Calculated properties

formula	case	functional	remark	log10 of the equilibrium site occupancy (fraction of sites) by the intact molecule at 250 °C, neglecting reactions
a-SiO2 slab with 4.1 surface OH per nm²	(3-aminopropyl)triethoxysilane adsorbed, cell footprint 1.45 nm², gas pressure set to 10 Pa	transition-state theory on r2SCAN+rVV10	not checked against measurements; one patch of a glass that a learned potential made; the slab has a lower form	-1.5